Within r2SCAN+rVV10, V_Ge^0 (site 1 of 2) in SnGe2Te3 [P3m1] (24-atom simulation cell, with respect to the elemental phases) (remark: doubtful) is found to have an E_form of 0.11 eV.

a (001)-oriented Ba4InO surface [I4_1/a] (slab thickness = 13.5 Å) was studied in r2SCAN+rVV10, where its density of states within about 0.2 eV of the Fermi energy equals 1.032 states/eV per atom.

ThCrS3 [Pnma] was studied in r²SCAN (remark: not the ground state; doubtful), where its volume per atom equals 20.9 Å^3/atom.

a (001)-oriented RbSbO2 surface [C2/c] (slab thickness = 9.3 Å) was studied in r²SCAN, where its electron affinity equals 2.00 eV.

Within HSE06, Cd_Zn^0 in ordered Cd0.5Zn1.5SnO4 [R-3m] (28-atom simulation cell, with respect to the elemental phases) (remark: doubtful: it includes the strain energy of another functional's geometry) is found to have an E_form of 1.04 eV.

Within rev-vdW-DF2, an ultrathin sheet of CaTlSCl [R3m] (1-layer slab) is found to have a hole effective mass (harmonic mean over directions) of 5.285 m_e.

AlP3 [R-3m] was studied in LDA, where its density of states within about 0.2 eV of the Fermi energy equals 0.079 states/eV per atom.

Within r2SCAN+SOC, Sc3ZrSn2 [P-4m2] (remark: doubtful: the average over energy may be far from the value at the Fermi level itself, and can even change the other way) is found to have a density of states within about 0.4 eV of the Fermi energy of 0.737 states/eV per atom.

Mo substituting for Gd (site 2 of 2) in Gd2O3 [Ia-3] (1 in 16) was studied in r²SCAN, where its substitution energy E_sub equals 5.97 eV.

a (110)-oriented RhCo surface [I4_1/amd] (slab thickness = 10.2 Å) was studied in HSE12s, where its density of states within about 0.2 eV of the Fermi energy equals 0.338 states/eV per atom, its spin polarisation near the Fermi level equals -33.59 % and its maximum atom-resolved spin moment equals 2.586 μ_B.

Within r2SCAN+rVV10, an ultrathin sheet of GeO [Imm2] (1-layer slab) is found to have a VBM depth below vacuum of 6.15 eV.

Within r²SCAN, a (001)-oriented Y2ZrAs3 surface [I4/mmm] (slab thickness = 16.8 Å) is found to have a density of states within about 0.2 eV of the Fermi energy of 0.321 states/eV per atom.